Simulation summary

amorphous Ga2O3, Ga atom (bonded to 4 O; 2.69 Å from the defect) at interstitial H (charge +1; as a hydroxyl; nearest metals Ga at 2.4 Å, Ga at 2.5 Å, Ga at 2.6 Å, Ga at 2.6 Å and Ga at 2.7 Å) | LAK on r2SCAN geometries (remark: such values missed their lab check; a learned potential made the glass) | ⁷¹Ga QCC (C_Q): 11.5 MHz
low-density amorphous InGaZnO₄ (4.75 g/cm³), Ga atom (bonded to 4 O; 3.87 Å from the defect) at interstitial H (charge -1; as a hydroxyl; nearest metals Zn at 2.3 Å, Ga at 2.3 Å, In at 2.6 Å, In at 2.8 Å and In at 2.8 Å) | LAK on r2SCAN geometries (remark: such values missed their lab check; a learned potential made the glass; it may ionize in a larger cell; metals trap two of the electrons, and in HSE06 such forms are almost never as stable as charge +1; includes a lasting rearrangement of the glass) | ⁷¹Ga QCC (C_Q): 22.3 MHz
non-crystalline In-Ga oxide of metal composition In:Ga = 1:1, Ga atom (bonded to 4 O; 3.28 Å from the defect) at interstitial H (charge -1; as H on metal; nearest metals Ga at 1.6 Å, In at 1.8 Å, Ga at 3.3 Å, In at 3.3 Å and In at 3.5 Å) | r2SCAN meta-GGA (remark: such values missed their lab check; a learned potential made the glass; usually not the lowest form at this charge; includes a lasting rearrangement of the glass) | ⁷¹Ga QCC (C_Q): -12.4 MHz | η (EFG): 0.77
amorphous In-Ga-Zn oxide (In:Ga:Zn = 1:1:4), Ga atom (bonded to 4 O; 3.89 Å from the defect) at an O vacancy (charge 0; the missing O was bonded to 1 In, 1 Ga and 1 Zn; nearest metals In at 1.9 Å, Zn at 2.0 Å, Ga at 2.0 Å, Zn at 3.2 Å and Zn at 3.3 Å) | HSE06 on r2SCAN geometries (remark: such values missed their lab check; a learned potential made the glass; it may ionize in a larger cell) | ⁷¹Ga QCC (C_Q): 13.5 MHz
amorphous In-Ga-Zn oxide (In:Ga:Zn = 1:1:2), Ga atom (bonded to 5 O; 3.73 Å from the defect) at an O vacancy holding one H (charge -1; as H on metal; the missing O was bonded to 1 In and 2 Zn; nearest metals Zn at 1.6 Å, Zn at 1.9 Å, In at 2.0 Å, Zn at 3.0 Å and Zn at 3.1 Å) | LAK on r2SCAN geometries (remark: such values missed their lab check; a learned potential made the glass; it may ionize in a larger cell; metals trap two of the electrons, and in HSE06 such forms are almost never as stable as charge +1) | ⁷¹Ga QCC (C_Q): -28.5 MHz
amorphous In-Ga-Zn oxide (In:Ga:Zn = 1:3:2), Ga atom (bonded to 4 O; 3.93 Å from the defect) at an O vacancy holding one H (charge -1; as H on metal; the missing O was bonded to 3 Ga; nearest metals Ga at 1.6 Å, Ga at 1.8 Å, Ga at 2.1 Å, Ga at 3.4 Å and Ga at 3.6 Å) | HSE06 on r2SCAN geometries (remark: such values missed their lab check; a learned potential made the glass; metals trap two of the electrons, and in HSE06 such forms are almost never as stable as charge +1) | ⁷¹Ga QCC (C_Q): 13.3 MHz
a-In–Ga–Zn–O with cation ratio In:Ga:Zn = 1:3:6, Ga atom (bonded to 4 O at 1.80 to 1.87 Å) (the highest in coupling of 4 such), defect-free, quenched sample 3 | r2SCAN meta-GGA (remark: such values missed their lab check; a learned potential made the glass) | ⁷¹Ga QCC (C_Q): 19.4 MHz | η (EFG): 0.16
non-crystalline Ga-Zn oxide of metal composition Ga:Zn = 5:1, Ga atom (bonded to 4 O; to 5 O without the defect; 2.39 Å from the defect) at an O vacancy holding one H (charge +1; as H on metal; the missing O was bonded to 3 Ga; nearest metals Ga at 1.8 Å, Ga at 2.2 Å, Ga at 2.4 Å, Ga at 3.3 Å and Ga at 3.5 Å) | LAK on r2SCAN geometries (remark: such values missed their lab check; a learned potential made the glass) | ⁷¹Ga QCC (C_Q): 38.3 MHz
amorphous In-Ga-Zn oxide (In:Ga:Zn = 2:1:1), Ga atom (bonded to 5 O; 3.33 Å from the defect) at interstitial H (charge -1; as a hydroxyl; nearest metals Zn at 2.5 Å, Zn at 2.6 Å, In at 2.6 Å, In at 2.8 Å and Ga at 2.8 Å) | HSE06 on r2SCAN geometries (remark: such values missed their lab check; a learned potential made the glass; metals trap two of the electrons, and in HSE06 such forms are almost never as stable as charge +1; includes a lasting rearrangement of the glass) | ⁷¹Ga QCC (C_Q): 14.5 MHz
a-In–Ga–Zn–O with cation ratio In:Ga:Zn = 2:2:1, Ga atom (bonded to 4 O; 3.64 Å from the defect) at interstitial H (charge -1; as a hydroxyl; nearest metals Ga at 2.6 Å, In at 2.6 Å, Ga at 2.6 Å, In at 2.7 Å and Ga at 3.1 Å) | r2SCAN meta-GGA (remark: such values missed their lab check; a learned potential made the glass; it may ionize in a larger cell; metals trap two of the electrons, and in HSE06 such forms are almost never as stable as charge +1) | ⁷¹Ga QCC (C_Q): 8.5 MHz | η (EFG): 0.86
amorphous Ga-Zn oxide (Ga:Zn = 1:2), Ga atom (bonded to 5 O; 3.76 Å from the defect) at interstitial H (charge +1; as a hydroxyl; nearest metals Zn at 2.5 Å, Zn at 2.5 Å, Zn at 2.7 Å, Zn at 2.9 Å and Zn at 3.2 Å) | LAK on r2SCAN geometries (remark: such values missed their lab check; a learned potential made the glass; includes a lasting rearrangement of the glass) | ⁷¹Ga QCC (C_Q): -10.9 MHz
a-In–Ga–Zn–O with cation ratio In:Ga:Zn = 1:2:1, Ga atom (bonded to 4 O at 1.81 to 1.88 Å), defect-free, quenched sample 4 | r2SCAN with semicore states (remark: such values missed their lab check; a learned potential made the glass) | ⁷¹Ga QCC (C_Q): 13.3 MHz